{"formula": "double perovskite CrSr2SbO6", "sg": "C2/m, monoclinic", "xc": "r2SCAN+U", "strontium electric field gradient (V_zz) [×10²¹ V/m²]": -2.51, "η_Q(Sr)": 0.48, "magnitude of e²qQ/h at the Sr site [MHz]": 18.5, "highest nuclear quadrupole resonance frequency of strontium [MHz]": 3.03, "chromium electric field gradient (V_zz) [×10²¹ V/m²]": 0.175, "η_Q(Cr)": 0.95}
{"formula": "Yb2Co2SiC", "sg": "Immm", "xc": "r2SCAN meta-GGA", "formation energy per atom [eV per atom]": -0.45}